Calculated properties

According to r²SCAN+rVV10, Cd4S3Te [R3m] has a bulk modulus of 56 GPa. According to r2SCAN meta-GGA, Hf2N2Po [P6_3/mmc] has a bulk modulus of 136 GPa. At the r2SCAN meta-GGA level, palladseite (Pd17Se15) shows a bulk modulus of 109 GPa. At the r2SCAN meta-GGA level, C3Mg2N7Sc2Zr6 [P-3m1] shows a bulk modulus of 200 GPa. At the r²SCAN+U level, B2MoO4 [I-42d] shows a bulk modulus of 184 GPa. At the r2SCAN meta-GGA level, Sc8ThGe2S8 [Cmcm] shows a bulk modulus of 94 GPa. At the r2SCAN meta-GGA level, TaNbAuC [R-3m] shows a bulk modulus of 212 GPa. At the r²SCAN+rVV10 level, MoCoB [Pnma] shows a bulk modulus of 335 GPa. According to r²SCAN+U, Ba2NiO6Pt [Fm-3m] has a bulk modulus of 140 GPa. At the r2SCAN meta-GGA level, Ni3S2Se4 [Pnnm] shows a bulk modulus of 81 GPa. At the r2SCAN meta-GGA level, KBa3Sr2Mn6O18 [P63/mcm] shows a bulk modulus of 130 GPa. At the r²SCAN+rVV10 level, cadmium hydroxyfluoride [P-3m1] shows a bulk modulus of 49 GPa. At the r²SCAN+rVV10 level, AgGaP2S6 [P312] shows a bulk modulus of 35 GPa. According to r2SCAN meta-GGA, TaWCoPb [P4/nmm] has a bulk modulus of 78 GPa. According to r2SCAN meta-GGA, As4Hf2O13 [P2_1] has a bulk modulus of 29 GPa. At the r2SCAN meta-GGA level, CsTe2Y [R-3m] shows a bulk modulus of 29 GPa.